DFT results

When NH2O⁻-induced splitting of Ge(OH)3-SiH3 (SiGe model cluster) at its Ge–Si bond under aqueous conditions (3 additional explicit water molecules, 1 M etchant, associative mechanism) is calculated with LC-ωPBE-D3(BJ)/SMD//B3LYP-D4 (remark: this method missed its lab check), the G_rel of the product complex (25 °C, reference: infinitely separated reactants) is -28.1 kJ/mol.
When the aqueous cleavage of the Si-H bond of SiH2(CH3)-H (a cluster model of hydrogen-rich SiC or SiCO) by OH⁻ (3 further explicit waters, etchant at 1 mol/L, associative path) is calculated with LC-ωPBE-D3(BJ)/SMD//B3LYP-D4 (remark: this method missed its lab check), the G_rel of the product complex (25 °C, reference: infinitely separated reactants) is -67.0 kJ/mol.
When OH⁻-induced splitting of Sn(OH)3-OSn(OH)3 (SnO2 model cluster) at its Sn–O bond under aqueous conditions (hydrolytic pathway, 1 M etchant, 6 added explicit waters) is calculated with PBE0-D3(BJ)/SMD//B3LYP-D4 (remark: this method missed its lab check; includes the metal's uptake of water; the metal may hold too few waters; forms with a further bridge, which can be much lower, were left out), the G_rel of the product complex (25 °C, reference: infinitely separated reactants) is -126.5 kJ/mol.
We ran PBE0-D3(BJ)/SMD//B3LYP-D4 on the aqueous cleavage of the Si-Si bond of SiF3-Si(SiH3)2GeH3 (a cluster model of SiGe) by HF2⁻ (3 further explicit waters, etchant at 1 mol/L, associative path) (remark: this method missed its lab check) and found that its G_rel of the product complex (25 °C, reference: infinitely separated reactants) is -108.2 kJ/mol.
We ran ωB97M-V/C-PCM//B3LYP-D4 on the aqueous cleavage of the In-As bond of In(OH)2(H2O)-AsH2 (a cluster model of InAs) by HF (6 further explicit waters, etchant at 1 mol/L, a path on which the metal first binds the new group) (remark: this method missed its lab check; includes the metal's uptake of water; the metal may hold too few waters) and found that its G_rel of the product complex (25 °C, reference: infinitely separated reactants) is -19.6 kJ/mol.
We ran r²SCAN-D4/SMD//B3LYP-D4 on the aqueous cleavage of the Si-C bond of SiF3-CH=CH2 (a cluster model of a low-k film, as made or after a plasma) by water (3 additional explicit water molecules, pure water, associative mechanism) (remark: this method missed its lab check) and found that its G_rel of the product complex (25 °C, reference: infinitely separated reactants) is -79.4 kJ/mol.
We ran ωB97M-V/SMD//B3LYP-D4 on the attack of two HF molecules in water that cleaves the Ga–O bond of Ga(OH)2(H2O)-OGa(OH)2(H2O) (a molecular model of Ga2O3) (extra explicit H2O: 3, etchant: 1 mol/L, preassociated, pathway: metal binds incoming ligand first) (remark: this method missed its lab check; includes the metal's uptake of water; the metal may hold too few waters; forms with a further bridge, which can be much lower, were left out) and found that its G_rel of the product complex (25 °C, reference: infinitely separated reactants) is -50.2 kJ/mol.
When the aqueous cleavage of the Si-N bond of Si(NHSiH3)2(OH)-NHSiH3 (a cluster model of silicon nitride) by HO2⁻ (keeping its O-O bond) (3 further explicit waters, etchant at 1 mol/L, associative path) is calculated with ωB97M-V/SMD//B3LYP-D4 (remark: this method missed its lab check), the G_rel of the product complex (25 °C, reference: infinitely separated reactants) is -15.0 kJ/mol.
We ran ωB97M-V/C-PCM//B3LYP-D4 on H2PO4⁻-induced splitting of Si(CH3)(NH2)2-NHSiH3 (SiCN model cluster) at its Si–N bond under aqueous conditions (3 additional explicit water molecules, 1 M etchant, associative mechanism) (remark: this method missed its lab check) and found that its G_rel of the product complex (25 °C, reference: infinitely separated reactants) is -36.7 kJ/mol.
When the aqueous cleavage of the In-O bond of [In(OH)3-OSi(OH)3]⁻ (a cluster model of a silicate of In) by OH⁻ (3 further explicit waters, etchant at 1 mol/L, hydrolysis) is calculated with ωB97M-V/C-PCM//B3LYP-D4 (remark: this method missed its lab check; continuum solvation is poor at so high a charge; includes the metal's uptake of water; the metal may hold too few waters; forms with a further bridge, which can be much lower, were left out), the G_rel of the product complex (25 °C, reference: infinitely separated reactants) is -2.8 kJ/mol.
We ran ωB97M-V/C-PCM//B3LYP-D4 on the reaction Si(NH2)3-SiH3 + OH⁻ in water that cleaves the Si-Si bond (cluster model of Si-rich nitride) (3 additional explicit water molecules, 1 M etchant, associative mechanism) (remark: this method missed its lab check) and found that its G_rel of the product complex (25 °C, reference: infinitely separated reactants) is -95.9 kJ/mol.
We ran PBE0-D3(BJ)/SMD//B3LYP-D4 on the aqueous cleavage of the W-O bond of WO2(OH)-OWO2OH (a cluster model of WO3) by HF2⁻ (6 further explicit waters, etchant at 1 mol/L, a path on which the metal first binds the new group) (remark: this method missed its lab check; includes the metal's uptake of water; the metal may hold too few waters; forms with a further bridge, which can be much lower, were left out) and found that its G_rel of the product complex (25 °C, reference: infinitely separated reactants) is -56.1 kJ/mol.
We ran PBE0-D3(BJ)/SMD//B3LYP-D4 on the wet-etch step in which HF in water breaks the Si-O bond of the SiO2 cluster model Si(OH)3-OSi(OH)2F (3 additional explicit water molecules, 1 M etchant, associative mechanism) (remark: this method missed its lab check) and found that its G_rel of the product complex (25 °C, reference: infinitely separated reactants) is 0.7 kJ/mol.
We ran LC-ωPBE-D3(BJ)/SMD//B3LYP-D4 on Ge-Ge bond cleavage by F⁻ in the germanium cluster model Ge(GeH3)(OH)2-GeH3 in water (4 additional explicit water molecules, 1 M etchant, associative mechanism) (remark: this method missed its lab check) and found that its G_rel of the product complex (25 °C, reference: infinitely separated reactants) is 47.3 kJ/mol.
When the wet-etch step in which HF in water breaks the W-O bond of the WO3 cluster model WO2(OH)-OWO2OH (6 additional explicit waters, etchant concentration 1 mol/L, via initial coordination of the entering group to the metal) is calculated with LC-ωPBE-D3(BJ)/SMD//B3LYP-D4 (remark: this method missed its lab check; includes the metal's uptake of water; the metal may hold too few waters; forms with a further bridge, which can be much lower, were left out), the G_rel of the product complex (25 °C, reference: infinitely separated reactants) is -59.8 kJ/mol.